DFT results

Task: estimate the r²SCAN result for LaPd4As2 [P42/mnm].
Answer: 4s orbital population per As atom (occupied states) 1.5, As 4s-band center vs. E_F (occupied states) -11.64 eV, 4p orbital population per As atom (occupied states) 3.5 and As 4p-band center vs. E_F (occupied states) -3.94 eV

Q: What does r²SCAN give for Au2Pd2Ti [C2/m]?
A: The 3d orbital population per Ti atom (occupied states) is 2.7, the Ti 3d-band center vs. E_F (occupied states) is -2.17 eV, the 4d orbital population per Pd atom (occupied states) is 9.3, the Pd 4d-band center vs. E_F (occupied states) is -2.81 eV, the 5d orbital population per Au atom (occupied states) is 9.6 and the Au 5d-band center vs. E_F (occupied states) is -4.72 eV.